Calculated properties

When the HCl* → Cl* + H* elementary step on the (10-12) facet of NbSi2 (Si termination, 3.9 SiCl/nm² precoverage) (A = 1.53 nm²) is calculated with optB88-vdW//rev-vdW-DF2 (remark: the same calculation in rev-vdW-DF2 missed its lab check on clean surfaces' barriers), the forward barrier Ea,fwd, referenced to the adsorbed reactant is 0.30 eV, the ETS − E(separately adsorbed products) is 1.10 eV and the transition-state energy relative to the gas-phase reactant is -0.04 eV.
When the reaction NH2* → NH* + H* (ligand's decomposition on a metal; following NH3 → NH2* + H) on bare Al(111) (1.10 nm² cell) is calculated with transition-state theory on rev-vdW-DF2//r2SCAN+rVV10 (remark: not checked against measurements), the lg(k/s⁻¹) at 100 °C is -0.4, the lg(k/s⁻¹) at 200 °C is 2.4, the lg(k/s⁻¹) at 300 °C is 4.3 and the lg(k/s⁻¹) at 400 °C is 5.6.
When the reaction SiH(CH3)3* → SiH(CH3)2* + CH3* on Mo(110) precovered with 10.7 F per nm² (1.12 nm² cell) is calculated with r2SCAN+rVV10//rev-vdW-DF2 (remark: the same calculation in rev-vdW-DF2 missed its lab check on clean surfaces' barriers; the layer has a lower arrangement that the search missed; the layer rearranges into a higher form than its reference, and a lower one may exist; only an estimate, as no saddle converged), the transition-state energy relative to the gas-phase reactant is 0.07 eV.
When an extra indium atom in amorphous SiOₓ where x = 1.75 (in the 0 charge state, mean over the most stable site of each cell) is calculated with r2SCAN meta-GGA (remark: not checked against measurements; the glass is a bond-switching model), the incorporation energy with respect to bulk In is 1.90 eV and the solution energy with a gas-phase In atom as reference is -0.50 eV.
We ran r2SCAN+rVV10 on the etch step (*O)2Si(OH)2 + H2O(g) + H2O(g) → (*O)Si(OH)3 + *OH + H2O(g) (H2O breaking the Si-O back bond, with a second H2O as the proton's relay; once the site has reacted with 1 H2O) on hydroxylated α-quartz SiO2(10-10) with 7.6 vicinal silanols nm⁻² (in-plane cell area of 1.31 nm²) and found that its product Si-O bond length (new bond) is 1.65 angstrom and its product O-H bond length (new bond) is 0.96 angstrom.
When the first transition state in the aqueous cleavage of the Si-C bond of Si(OH)3-CH2F (a cluster model of a low-k film, as made or after a plasma) by F⁻ (3 further explicit waters, etchant at 1 mol/L, associative path; at this point: Si-F forms) is calculated with B3LYP-D4/C-PCM, the Si(central)–C(leaving) bond length is 1.893 angstrom, the abs(ν_imag) is 109 cm⁻¹, the length of the partially formed Si-F bond is 2.253 angstrom and the angle of the bond being formed to the leaving-group bond is 78 degrees.
When gaseous InBr3(C2H4) (name: tribromo(ethylene)indium) is calculated with binary-encounter-Bethe (BEB) theory on G0W0 levels//ωB97X-D3(BJ) (remark: not checked against measurements), the total electron-impact ionization cross section Q_ion(100 eV) is 20.8 Å², the total electron-impact ionization cross section Q_ion(200 eV) is 16.1 Å², the total electron-impact ionization cross section Q_ion(500 eV) is 9.34 Å² and the total electron-impact ionization cross section Q_ion(1000 eV) is 5.65 Å².
When an O atom (neighbours Zn at 1.97 Å (which has 4 O), Zn at 2.01 Å (4 O), In at 2.09 Å (5 O), In at 2.24 Å (5 O); 2.53 Å from the defect) at an O vacancy with one H 2.4 Å away (charge -1; as H on metal; the missing O was bonded to 2 In and 2 Zn; the metals nearest to the vacant site are In at 1.8 Å, Zn at 2.2 Å, In at 2.4 Å, Zn at 2.4 Å and Zn at 3.5 Å) in amorphous indium zinc oxide with an atomic In:Zn ratio of 1:2 is calculated with r2SCAN meta-GGA (remark: not checked against measurements; a learned potential made the glass; it may ionize in a larger cell; metals trap two of the electrons, and in HSE06 such forms are almost never as stable as charge +1; without the cell's charged background, about 0.2 eV higher per unit of positive charge; with the core hole its sign may differ), the O 1s binding energy shift in the initial-state approximation, relative to the O mean in the pristine film is 0.36 eV and the initial-state oxygen 1s core-electron binding energy minus that of the same atom without the defect is -0.30 eV.
When Ta_i migration in c-BN (path: the lowest for long-range travel, charge +2) is calculated with r2SCAN meta-GGA (remark: not checked against measurements), the activation energy for migration is 2.39 eV, the pressure derivative of the migration barrier, dE_m/dP is 1.4 Å³, the lowest slope of migration energy vs. tensile biaxial strain in the (001) plane among hop orientations is -91 meV/%, the biaxial strain sensitivity of the activation energy for migration, (001) plane, tension positive, signed maximum over orientations is -9 meV/%, the (∂Em/∂ε)_min over orientations, uniaxial stress along [110], tension positive is -167 meV/% and the maximum strain derivative of the migration barrier over orientations, uniaxial stress along [110] (tensile strain positive) is 101 meV/%.
We ran PBEsol on rescaled r2SCAN geometries on a freestanding 3.07-nm-thick (100)-oriented thin film of Co1 Si1 (space group P2_13, #198) (at 300 K, transport along the better-conducting in-plane <100> axis, 56 atomic layers thick, two Co/Si surfaces each cut 1.32 Å above the adjacent Co/Si layer) (remark: not checked against measurements; functionals differ widely on its moments) and found that its ballistic conductance normalised to width is 5.62 G₀/nm, its ballistic Landauer conductance per cross-sectional area G/A is 0.142 ×10¹⁵ S/m², its (G_bal/A)/(G_bal/A)_bulk is 1.87, its ratio of electrical conductivity to that of the bulk for a common constant relaxation time is 1.63 and its ratio of majority-spin to total ballistic conductance is 49 %.
When the recoil ejection of AlF2 from the surface of a-Al2O3 with OH (reconstructed) + 5.4 HF nm⁻² (AlF2 kicked collectively along the outward normal, 2 Al–O + 1 Al–F bonds to the surface, Al depth 1.29 Å below the top atom, cell area 1.11 nm², 0 K) is calculated with r2SCAN meta-GGA (remark: a learned potential made the glass), the average Al-O bond length to the surface before the kick is 1.91 angstrom, the pre-kick Al-F surface-attachment bond length is 1.79 angstrom, the mean r(Al-F) in the group before the kick is 1.72 angstrom, the total QTAIM charge of the group prior to recoil is 0.83 e, the net Bader charge of the kicked aluminum atom prior to recoil is 2.53 e and the average QTAIM charge of the F atoms directly bonded to it before the impulse is -0.88 e.
We ran r2SCAN+rVV10 with HSE06 band edges on the Ga_Al defect in Al4 As1 Sb3 (space group P-43m, #215) (ordered phase of the alloy, optimal growth conditions for incorporation, chemical potentials of 0 eV (Ga) and -0.06 eV (Al) relative to their elemental references) (remark: not checked against measurements) and found that its charge-state 0 formation energy (EF at the VB maximum) is 0.09 eV and its defect formation energy E^f for a mid-gap Fermi level is 0.09 eV.
When the reactant complex of the gas-phase ligand exchange AlH(C2H5)2 + AlH3 → AlH2(C2H5) + AlH2(C2H5) (spin multiplicity 1) is calculated with r2SCAN-D4//ωB97X-D3(BJ) (remark: not checked against measurements), the relative enthalpy ΔH at 298 K (isolated reactants taken as zero) is -158.9 kJ mol⁻¹.
When the Os_Si defect in Si1 Ti1 (space group Pnma, #62) is calculated with r2SCAN meta-GGA, the Bader charge on Os is -2.04 e, the local magnetic moment on Os is 0 μB, the relaxation volume ΔV_rel is 6.4 Å³, the shortest osmium-silicon distance is 2.44 angstrom and the shortest osmium-titanium distance is 2.49 angstrom.
When wurtzite ZnO alloyed with Ca at 25% of the cation sites ((0001) film with εxx = εyy = 0% in the film plane, one Zn36Ca12O48 SQS supercell, all dipoles reversed together via the layered hexagonal structure) is calculated with HSE06 on r2SCAN+rVV10 geometries, the theoretical band gap Eg (at the transition state) is 3.47 eV.
We ran rev-vdW-DF2 on an adlayer of NH2 on Si/Ti-terminated Ti5Si3(0001) (1.44 nm² cell) (remark: the surface itself rearranges; at best metastable in rev-vdW-DF2; the program warned about an electronic state) and found that its work function of the adsorbate-covered surface at 13.9 per nm² is 2.48 eV and its q_Bader per adsorbate (average, 13.9 nm⁻²) is -0.73 e.
When H_i in a-In-Ga-Sn-O (In:Ga:Sn = 4:1:1) (charge: -1, H–Sn bond: 1.80 Å, H–In bond: 1.97 Å, nearest O to H: 2.36 Å) is calculated with r2SCAN meta-GGA (remark: a learned potential made the glass; this method's wavenumbers just missed their lab check), the largest harmonic wavenumber of the hydrogen vibrations is 1606 cm⁻¹ and the Bader charge of H is -0.41 e.
We ran HISS on S substituting for O near the interface of amorphous SiO2 on single-layer MoS2 (7.0 Å into the amorphous SiO2 from interface 2, at a site bonded to 2 Si, Fermi level at the VBM of monolayer MoS2, against orthorhombic S8 and O2 molecules) (remark: one site in one model; not checked against measurements) and found that its ΔHf (q = 0) is 3.57 eV.
We ran r2SCAN meta-GGA on an O atom (bonded to 2 In and 1 Zn; 2.31 Å from the defect) at an O vacancy holding one H (charge +1; as H on metal; the missing O was bonded to 2 In and 2 Zn; nearest metals Zn at 1.5 Å, In at 2.2 Å, In at 2.3 Å, Zn at 2.3 Å and Zn at 3.4 Å) in amorphous phase of In-Ga-Zn-O with 3:1:1 cation stoichiometry (remark: not checked against measurements; a learned potential made the glass; without the cell's charged background, about 0.2 eV higher per unit of positive charge; with the core hole its sign may differ) and found that its O 1s binding energy shift in the initial-state approximation, relative to the O mean in the pristine film is 0.19 eV and its initial-state oxygen 1s core-electron binding energy minus that of the same atom without the defect is 0.27 eV.
When an In atom (bonded to 5 O; 3.91 Å from the defect) at interstitial H (charge +1; as a hydroxyl; nearest metals Ga at 2.4 Å, In at 2.8 Å, Ga at 2.8 Å, In at 3.0 Å and Ga at 3.1 Å) in amorphous In-Ga oxide (In:Ga = 1:2) is calculated with HSE06 on r2SCAN geometries (remark: such values missed their lab check, which had only other elements; a learned potential made the glass; the sign means little, as η is near 1), the C_Q (e²qQ/h) of ¹¹⁵In is -201 MHz.
We ran DFT (PBEsol) on palladium cluster (n = 2) on a bare RuAl(110) substrate (most stable of the structures adsorbed flat) and found that its shortest Pd-Pd distance in the cluster is 2.86 angstrom, its d_min(Al_surf) is 2.40 angstrom, its net Bader charge of the cluster is -1.45 e, its cluster net spin magnetic moment from Hirshfeld analysis is 0.0 μB and its cluster–support adhesion energy, E_adh (gas-phase cluster fixed in the adsorbed geometry as reference, positive for binding) is 7.59 eV.
We ran r2SCAN molecular dynamics on one impact of a neutral 25 eV Ar atom on initially bare monoclinic HfO2(-111), after adding 10.7 HF per nm² (normal incidence, impact line 1.26 Å from a H atom 0.3 Å below the top and 1.79 Å from a F atom 0.2 Å below the top, slab at 0 K) (remark: not checked against measurements; a longer run might end differently; one trajectory, not a mean) and found that its number of the slab's bonds left broken between the atoms that remain, after relaxing is 0.00.
When gaseous B(allyl)Me2 (name: (allyl)dimethylborane) is calculated with binary-encounter-Bethe (BEB) theory on G0W0 levels//ωB97X-D3(BJ) (remark: not checked against measurements), the electron ionization (EI) cross-section peak energy is 71 eV.
When the gas-phase ligand-exchange reaction Ta(CH3)3I2 + Al(CH3)3 → Ta(CH3)4I + Al(CH3)2I is calculated with ωB97M-V//ωB97X-D3(BJ) (remark: not checked against measurements), the enthalpy change from reactants to products at 298 K is 2.2 kJ mol⁻¹, the reaction free energy ΔG at 100 °C and 1 bar is -6.7 kJ mol⁻¹, the reaction free energy ΔG at 200 °C and 1 bar is -9.6 kJ mol⁻¹, the reaction free energy ΔG at 300 °C and 1 bar is -12.6 kJ mol⁻¹ and the reaction free energy ΔG at 400 °C and 1 bar is -15.7 kJ mol⁻¹.